{"formula": "Li3InTe3", "sg": "Cmc21", "xc": "r2SCAN+rVV10", "formation energy [eV per atom]": -0.9}
{"formula": "Sc3CdB4Sb2", "sg": "P-3m1", "xc": "r²SCAN", "formation energy [eV per atom]": -0.6}
{"formula": "CoNi₃H₄", "sg": "Pm3̄m", "xc": "r²SCAN", "formation energy [eV per atom]": 0.0}
{"formula": "Li3MgSiN3", "sg": "Pbca", "xc": "r²SCAN", "formation energy [eV per atom]": -0.9}
{"formula": "CaMgBiI", "sg": "P3m1", "xc": "r2SCAN+rVV10", "formation energy [eV per atom]": -1.0}
{"formula": "Ca₂Hg₅Cd₅O₁₀(OH)₂Cl₂", "sg": "R3m", "xc": "HSE06+D3", "formation energy [eV per atom]": -1.1}
{"formula": "Ba₃Si₂O₇", "sg": "C2/c", "xc": "r²SCAN", "formation energy [eV per atom]": -3.2}
{"formula": "PbSm₂ZrO₇", "sg": "P4₁22", "xc": "r²SCAN", "formation energy [eV per atom]": -3.0}